We ran r²SCAN on Nb1 Pd8(100) (I4/mmm, #139) (16.5 Å film) and found that its workfunction is 4.70 eV. We ran MS-B86bl on Ge2 Zn2 Zr1(001) (Cmcm, #63) (7.6 Å film) (remark: doubtful: it includes the strain energy of another functional's geometry) and found that its surface energy σ is 1.25 J/m2. We ran r2SCAN+SOC on the (100) surface of WRhPt (Imm2) (6.8 Å film) and found that its calculated bandgap is 0.00 eV. When CsCl-type OsAl(110) (12.7 Å film) is calculated with DFT-LDA, the surface energy σ is 2.86 J/m2. We ran GLLB-SC on ordered MgGeP0.5As1.5 (C2, #5) and found that its electron band mass is 0.14 m₀. We ran GGA-PBEsol on ZrCrB (P4/nmm) and found that its single-crystal elastic constant C33 is 335.0 GPa, its single-crystal elastic constant C44 is 150.6 GPa and its Poisson's ratio (Voigt–Reuss–Hill average) is 0.293. When a Vac_{Nb}[0] center in trigonal LiNbO3 (40-atom cell) is calculated with r²SCAN, the cell spin magnetic moment is 5.001 μB and the maximum local spin moment is 0.935 μB. When a neutral Ca-on-Ba antisite in BaCaIrGa (R3m) (28-atom cell, from the pure elements) is calculated with r2SCAN+SOC (remark: doubtful: it includes the strain energy of another functional's geometry), the defect formation enthalpy ΔHf is -0.13 eV. We ran GGA-PBEsol on As1 O6 Sb1 Sr1(11-20) (P312, #149) (10.2 Å film) and found that its ionization potential is 7.21 eV. We ran GGA-PBEsol on Co3 Ge1 Ni1 Si1(100) (Pmn21, #31) (7.4 Å film) and found that its average distance from each atom to its closest neighbor is 2.308 angstrom, its film thickness measured between the outermost atomic centers is 5.964 angstrom and its shortest interatomic distance is 2.259 angstrom. When a Si_{Fe}[0] center (next to 2 Mn and 6 Si) in Fe1 Mn1 Si1 (P3m1, #156) (36-atom cell, from the pure elements) is calculated with r²SCAN (remark: not the ground state; doubtful), the defect formation enthalpy ΔHf is 1.50 eV. We ran r2SCAN+rVV10 on Ag1 Cr1 Sr1 Te3 (P21/m, #11) and found that its calculated bandgap is 0.00 eV. When a S_{Sb} center in Ba1 Sb2 Zn2 (I4/mmm, #139) (1 in 10) is calculated with BEEF-vdW (remark: doubtful: it includes the strain energy of another functional's geometry), the substitutional energy is -0.87 eV. When Al1 Cu1 Pt2(100) (I4/mmm, #139) (6.0 Å film) is calculated with HSE, the calculated bandgap is 0.00 eV. We ran PET-OMat-S (machine-learned potential) on Al3 Cu3 Pt4(11-20) (P3m1, #156) (6.2 Å film) and found that its surface energy σ is 1.24 J/m2. When a Pb_{Ga} center in Ga1 Sc1 Zn2 (P4/mmm, #123) (1 in 8) is calculated with GAM, the DOS near EF (about ±0.4 eV) is 0.538 states/eV per atom. We ran GGA-PBEsol on Rh2 Ti1(001) (Pnma, #62) (15.6 Å film) and found that its DOS near EF (about ±0.2 eV) is 0.680 states/eV per atom. We ran AM05 on Bi1 Sb1 Sn1 Zn1 (Cc, #9) and found that its V/N is 33.7 Å^3/atom. When Al1 Co2 Si2 (P-3m1, #164) is calculated with rSCAN, the DOS near EF (about ±0.4 eV) is 0.316 states/eV per atom. When a Hg_{Tl} center in F6 Tc1 Tl2 (P-3m1, #164) (1 in 6) is calculated with r²SCAN, the lattice parameter a is 6.035 angstrom, the unit-cell parameter c is 4.821 angstrom, the average nearest-neighbor distance at the 12-coordinate dopant site is 3.146 angstrom and the atomic volume change ΔΩ/Ω0 is 4.351 %. When a Sb_{P} center in Ir1 P1 Te1 (P21/c, #14) (1 in 8) is calculated with HSE (remark: doubtful: it includes the strain energy of another functional's geometry), the substitutional energy is 0.96 eV. When Co1 Ni4(001) (I4/m, #87) (5.2 Å film) is calculated with mBEEF (remark: doubtful: it includes the strain energy of another functional's geometry), the surface energy σ is 2.15 J/m2. When the (100) surface of Sc2Te3 (Fddd) (8.1 Å film) is calculated with r²SCAN, the EA is 4.37 eV. We ran DFT-LDA on the (110) surface of Ta2Mo (I4/mmm) (9.1 Å film) (remark: doubtful: it includes the strain energy of another functional's geometry) and found that its surface energy σ is 3.06 J/m2.